We ran HISS+SOC on CsO$_3$Br (R3m) and found that its calculated minimum direct energy gap is 6.566 eV.
We ran HSEsol on In4GaP5 (I-4m2) and found that its calculated minimum direct energy gap is 1.394 eV and its hole effective mass m$_h$* harmonically averaged over directions is 0.193 m_e. In the lab, Ga0.2In0.8P (alloy, F-43m) shows a band gap of 1.54 eV (single crystal, 300 K, direct, absorption).
When the (010) surface of SrSn2Se3 (Pmc21) (11.0 Å film) is calculated with HISS, the calculated minimum direct energy gap is 1.857 eV.
We ran DFT-r2SCAN on a (110)-oriented surface of cadmium(II) oxide (CdO) (Pm$\bar{3}$n) (8.8 Å slab) and found that its calculated minimum direct energy gap is 1.095 eV. In experiments on bulk CdO (rock salt, Fm-3m), the smallest direct gap is 2.3 eV.